At the LAK on r2SCAN geometries level, a Ga atom (bonded to 5 O; 3.84 Å from the defect) at an O vacancy (charge +2; the missing O was bonded to 3 Ga; nearest metals Ga at 1.6 Å, Ga at 2.0 Å, Ga at 2.1 Å, In at 2.9 Å and Ga at 3.6 Å) in amorphous In-Ga-O with In:Ga = 1:5 (remark: such values missed their lab check; a learned potential made the glass) shows a quadrupole coupling C_Q of ⁷¹Ga of 13.5 MHz.

According to HSE06, an H interstitial near the Al₂SiO₅/GaN(0001) interface (5.1 Å into GaN from interface 2, N face (000-1) of GaN against Al₂SiO₅, bonded to 1 N at charge +1 and to 3 Ga at charge -1) (remark: one site in one model; a metastable level; this method missed its lab check) has a transition level above valence band of GaN (0/-1) of 1.98 eV, a transition level below conduction band of GaN (0/-1) of 1.23 eV, a transition level above valence band of amorphous Al2SiO5 (0/-1) of 2.93 eV and a transition level below conduction band of amorphous Al2SiO5 (0/-1) of 2.79 eV.

According to LAK with a full core hole on r2SCAN geometries, an O atom (neighbours Zn at 1.93 Å (which has 4 O), Zn at 1.96 Å (4 O), In at 2.16 Å (6 O), Zn at 2.28 Å (5 O); 3.98 Å from the defect) at an O vacancy (charge 0; the missing O was bonded to 1 In and 3 Zn; nearest metals Zn at 1.5 Å, Zn at 1.7 Å, Zn at 1.8 Å, In at 2.8 Å and In at 2.9 Å) in amorphous In-Zn-O with In:Zn = 1:2 (remark: such values missed their lab check; a learned potential made the glass) has a shift of the onset of the O K-edge absorption (relative to the same atom without the defect) of -0.20 eV and a shift of the centroid of the O K-edge absorption (relative to the same atom without the defect) of 0.16 eV.

According to HSE06, a Si_{Y}-Si_{Y} pair in C-type yttrium oxide (charge +1, spin 1/2, on the Y site with 6 O at a mean 2.28 Å and the Y site with 6 O at a mean 2.28 Å, about C1 symmetry, nucleus: O with 4 Y at 2.24 to 2.29 Å, 4.23 Å from the atom with the most spin) (remark: this charge is never the stable one) has a principal ¹⁷O hyperfine value (smallest in size) of -12.2 MHz, a principal ¹⁷O hyperfine value (middle in size) of -12.9 MHz, a principal ¹⁷O hyperfine value (largest in size) of -22.1 MHz and a core-polarization part of the isotropic ¹⁷O hyperfine coupling of 1.88 MHz.